Calculated properties

4H-SiC, lithium substituting for carbon (LiC), 4H polytype, quasi-cubic (k) C site, charge +1, Li relaxed off the site, like an interstitial beside a vacancy, no free-carrier scattering, 1e20 defects/cm³, averaged over directions by r2SCAN + T-matrix and Boltzmann transport (remark: this method missed its lab check on dopants that give free carriers; the defect's scattering is probably a little low) -> κ_ph at T = 200 K 222 W/(m·K), κ_ph at T = 400 K 107 W/(m·K), κ_ph at T = 600 K 76.3 W/(m·K)
β-Ga₂O₃ (C2/m, monoclinic), iridium substituting for gallium (IrGa), octahedral Ga site, neutral, 1e20 defects/cm³, averaged over directions by PBEsol (partly with r2SCAN force constants) + T-matrix and Boltzmann transport (remark: the same calculation in r2SCAN missed its lab check) -> κ_ph at T = 200 K 24.2 W/(m·K), κ_ph at T = 400 K 11.3 W/(m·K), κ_ph at T = 600 K 7.48 W/(m·K)